Crystal, Space group, System, Functional, Remark, Surface energy [J/m²]
In7SnCAs7S32(100), P1, -, r²SCAN+rVV10, -, 0.46
PbLa8Ta3O21(31-1), C2/m, -, DFT (r2SCAN), perhaps lowered by a distortion, 1.02
Mn3N(11-22), P6_322, -, DFT (r2SCAN), -, 1.59
PtGe2O6(101), P4_2/mnm, -, DFT (r2SCAN), -, 1.40
PtMo12S24(0001), P3m1, -, r²SCAN+rVV10, -, 0.19
monoclinic barium carbonate(100), -, -, r²SCAN+rVV10, -, 0.53
TaCoGe(331), F-43m, spin-unpolarized, DFT (r2SCAN), may be polar, 2.84
Tl2Ba5Mn5(SO4)12(110), P1, -, r²SCAN+U, -, 0.49